DFT results

Within PBEsol, a Mn dopant on a Ni site (Mn_Ni) (site 1 of 4) in Ti4Ni4Ge3Si5 (space group Pm, #6) (1 out of 8) is found to have a D(E) averaged from about 0.4 eV below to about 0.4 eV above E_F of 0.674 states/eV per atom. Within HISS, an Ag dopant on a Ni site (Ag_Ni) (site 2 of 6) in Fe3Co2PtNi6 (space group P3m1, #156) (x_Ag = 16.7%) (remark: doubtful: the cell isn't fully relaxed) is found to have a D(E) averaged from about 0.4 eV below to about 0.4 eV above E_F of 0.311 states/eV per atom, a spin polarisation of the electronic states near the Fermi level of -28.93 %, a cell spin magnetic moment of 19.15 μ_B and a maximum local spin moment of 3.531 μ_B. Within r2SCAN+SOC, Zr substituting for Ta (next to 4 Mo and 10 Ta) in Ta5Mo2 (space group R-3m) (5% Zr) is found to have a D(E) averaged from about 0.4 eV below to about 0.4 eV above E_F of 0.915 states/eV per atom. Within PBEsol, a neutral Al vacancy in Y3CuAl3Ge2 (space group P31m) (27-atom cell) is found to have a D(E) averaged from about 0.4 eV below to about 0.4 eV above E_F of 0.447 states/eV per atom. Within PBEsol, neutral Al on the In site (Al_In) in Zr2InAl (space group P4/mmm, #123) (calculated in a cell of 32 atoms) (remark: doubtful: the average over energy may be far from the value at the Fermi level itself, and can even change the other way) is found to have a D(E) averaged from about 0.4 eV below to about 0.4 eV above E_F of 0.678 states/eV per atom. A Ba dopant on a La site (Ba_La) (site 2 of 2) in La3Co2Ni4 (space group C2/m, #12) (1 out of 9) was studied in HSE03, where its D(E) averaged from about 0.4 eV below to about 0.4 eV above E_F equals 0.497 states/eV per atom. Within SOGGA, Cu4Zn5 (space group I4/mmm, #139) is found to have a D(E) averaged from about 0.4 eV below to about 0.4 eV above E_F of 0.240 states/eV per atom. Within PBEsol, Mg5In (space group C2/m) (remark: doubtful) is found to have a D(E) averaged from about 0.4 eV below to about 0.4 eV above E_F of 0.396 states/eV per atom. GeP2 (space group Pa-3, #205) was studied in r2SCAN, where its D(E) averaged from about 0.4 eV below to about 0.4 eV above E_F equals 0.235 states/eV per atom. A neutral C interstitial in Mg6In2Ga (space group P-62m) (27-atom cell) was studied in PBEsol (remark: doubtful), where its D(E) averaged from about 0.4 eV below to about 0.4 eV above E_F equals 0.361 states/eV per atom. A neutral vacant Ir site (Vac_Ir) in Ti2Ir6B (space group Fm-3m, #225) (calculated in a cell of 36 atoms) was studied in r2SCAN, where its D(E) averaged from about 0.4 eV below to about 0.4 eV above E_F equals 0.359 states/eV per atom. Within SOGGA, a neutral vacant Si site (Vac_Si) in SiBi3O7 (space group P6_3, #173) (calculated in a cell of 44 atoms) is found to have a D(E) averaged from about 0.4 eV below to about 0.4 eV above E_F of 0.074 states/eV per atom.